First-principles data

K2AlF5 (P4/mmm)
functional: r2SCAN+rVV10
ΔH_f: -3.55 eV/atom

VFeF6 (R-3, #148), start: HSE06
functional: spin-polarised G₀W₀@HSE06
height of the lowest empty d state above the conduction band bottom from one-shot GW on top of HSE06: 0.00 eV

Hg2LiCsS3 (Pmm2, #25)
functional: r2SCAN+rVV10
calculated density: 5.88 g cm⁻³
energy above the lowest-energy combination of other phases: 79 meV per atom
cohesive energy: 2.63 eV/atom

Ti2Li2O5 (P2/m, #10)
functional: LDA
theoretical smallest valence-to-conduction band separation at the same k-point: 2.93 eV